DFT results

r²SCAN+rVV10 gives non-polar orthorhombic (Pbcn) HfO2 with Y on 3.12% of the cation sites and P on 3.12% of the cation sites (stress-free, one quasi-random Hf30YPO64 cell) an effective number of nearest neighbors of Y of 5.8, an average bond length of Y of 2.221 Å, an effective number of nearest neighbors of Hf of 5.7, an average bond length of Hf of 2.076 Å, an effective number of nearest neighbors of P of 4.0 and an average bond length of P of 1.583 Å.

r²SCAN+rVV10 predicts that vacancy-compensated antipolar Pbca-ZrO2 (3.12 cation% Y, 3.12 cation% Gd, 1.56% of O sites vacant) (stress-free, Zr30YGdO63 SQS supercell, one configuration) has an effective number of nearest neighbors of Y of 6.8, an average bond length of Y of 2.269 Å, an effective number of nearest neighbors of Zr of 6.7, an average bond length of Zr of 2.147 Å, an effective number of nearest neighbors of Gd of 6.0 and an average bond length of Gd of 2.289 Å.